Task: estimate the PBEsol on r2SCAN+rVV10 geometries result for an m-ZrO2 (001) slab in vacuum (P21/c, 6 cation layers) (bare 2×1 supercell of 54 Å² with 1 Ce substituting for Zr, dopants in the surface cation layer) (remark: not checked against measurements).
Answer: solution energy per cerium atom from fluorite CeO2, releasing monoclinic ZrO2 -0.254 eV per Ce and vacuum-level step change ΔΔE_vac (doped minus undoped, dopant side minus opposite side) -0.49 eV